{"formula": "Au4In7Sb", "sg": "Amm2", "case": "-3% uniaxial strain along [010]", "xc": "DFT (PBEsol)", "strain energy E_s [meV atom⁻¹]": 4.673, "axial stress under uniaxial loading (tensile positive) [GPa]": -1.932}